When a polar Pca2_1 ZrO2(001) slab between the Ti faces of two TiN(111) electrodes shorted together (8 cation planes thick, rock-salt TiN strained to fit the film, abrupt single-domain model, polarization counted from cubic fluorite, with 1/2 F added for each outermost cation at its top interface) is calculated with PBEsol with a finer k-mesh on r2SCAN+rVV10 geometries (remark: not checked against measurements), the energy difference between the polarities (polarized up minus down) is -0.09 J/m².
When a shorted capacitor of polar (Pca21) Hf0.5Zr0.5O2 (111) between Ru(0001) electrodes (6 cation planes thick, ordered alloy, hcp Ru strained to fit the film, abrupt single-domain model, polarization counted from cubic fluorite, with Ta in place of the metal of the electrode's first plane at its top interface) is calculated with PBEsol with a finer k-mesh on r2SCAN+rVV10 geometries (remark: not checked against measurements; an electrode reconstructed), the energy difference between the polarities (polarized up minus down) is 0.16 J/m².
We ran spin-polarized r2SCAN+rVV10 on geometries relaxed without spin on a shorted capacitor of wurtzite Al0.67Sc0.33N (0001) on Pt(111) and under Ti(0001) (8 cation planes thick, ordered alloy with zigzag chains of the rarer cation, fcc Pt and hcp Ti strained to fit the film, single domain) (remark: not checked against measurements; an electrode reconstructed; an interface reacted) and found that its energy difference between the polarities (polarized up minus down) is 2.60 J/m².
When a shorted thin-film capacitor of wurtzite-structured Al0.67Sc0.33N(0001) with Ti-terminated TiN(111) as top and bottom electrodes (8 cation planes thick, ordered alloy with zigzag chains of the rarer cation, rock-salt TiN strained to fit the film, single domain, with Ga in place of all the outermost cations at its top interface) is calculated with LDA on r2SCAN+rVV10 geometries (remark: not checked against measurements; the electrode is strained by up to 5.6%; an interface reacted), the energy difference between the polarities (polarized up minus down) is -1.63 J/m².
We ran spin-polarized r2SCAN+rVV10 on geometries relaxed without spin on a polar Pca2_1 Hf0.5Zr0.5O2(001) slab between the Ta faces of two TaN(111) electrodes shorted together (8 cation planes thick, ordered alloy, rock-salt TaN strained to fit the film, abrupt single-domain model, polarization counted from cubic fluorite, with 1/2 O removed and 1/2 N added for each outermost cation at its top interface) (remark: not checked against measurements; an electrode reconstructed) and found that its energy difference between the polarities (polarized up minus down) is 0.82 J/m².
When a T-phase (P4mm) PbTiO3 (001) layer between two grounded Cr (001) contacts (16 cation planes thick, ending in TiO2 below and PbO above, bcc Cr strained to fit the film, abrupt single-domain model) is calculated with PBEsol on r2SCAN+rVV10 geometries (remark: not checked against measurements; an energy is sensitive to spin), the energy difference between the polarities (polarized up minus down) is 0.85 J/m².
We ran LDA on r2SCAN+rVV10 geometries on a T-phase (P4mm) PbTiO3 (001) layer between two grounded Pt (001) contacts (N = 17 cation planes, PbO-terminated, fcc Pt with the film's in-plane lattice constant, sharp-interface single-domain model, Ba on all terminal cation sites of the top interface) (remark: not checked against measurements) and found that its energy difference between the polarities (polarized up minus down) is -0.19 J/m².
We ran PBEsol on r2SCAN+rVV10 geometries on a polar Pca2_1 Hf0.5Zr0.5O2(001) slab between the O faces of two RuO2(100) electrodes shorted together (8 cation planes thick, ordered alloy, rutile RuO2 strained to fit the film, abrupt single-domain model, polarization counted from cubic fluorite, with 1/2 O added for each outermost cation at its top interface) (remark: not checked against measurements) and found that its energy difference between the polarities (polarized up minus down) is -0.71 J/m².